Within HSE06 on r2SCAN geometries, an In atom (bonded to 5 O; 3.88 Å from the defect) at an O vacancy (charge 0; the missing O was bonded to 1 Ga and 3 Zn; nearest metals Zn at 1.7 Å, Zn at 1.8 Å, Ga at 1.8 Å, Zn at 2.6 Å and In at 3.4 Å) in a-InGaZnO4 (remark: such values missed their lab check, which had only other elements; a learned potential made the glass) is found to have a nuclear quadrupole interaction constant C_Q(¹¹⁵In) of 271 MHz.